With HSE06@PBE, we obtain for hexagonal ordered Mo0.5W0.5O2 (space group P-6m2, #187) a computed smallest direct gap of 2.053 eV.